DFT results

crystal & theory & remark & result \\
\hline
an adatom of Bi on free-standing monolayer 1T-PtS2 & DFT-HSE06 & such sites, shapes and spins missed their lab check & out-of-plane height of Bi above the monolayer's outer atomic plane in the +1 charge state 2.56 Å; Bader charge of the Bi atom in charge state +1 0.66 e; μ$_{spin}$, net, at charge 0 1 Bohr magnetons; d$_{min}$(Bi–S) in charge state 0 2.50 Å; Bader charge of the Bi atom in charge state 0 0.83 e; μ$_{spin}$, net, at charge -1 0.0 Bohr magnetons \\
isolated Bi adatom on an unsupported GaSe monolayer & DFT-HSE06 & such sites, shapes and spins missed their lab check & out-of-plane height of Bi above the monolayer's outer atomic plane in the +1 charge state 2.48 Å; Bader charge of the Bi atom in charge state +1 0.54 e; μ$_{spin}$, net, at charge 0 3 Bohr magnetons; d$_{min}$(Bi–Se) in charge state 0 4.18 Å; out-of-plane height of Bi above the monolayer's outer atomic plane in the 0 charge state 3.57 Å; Bader charge of the Bi atom in charge state 0 0.03 e \\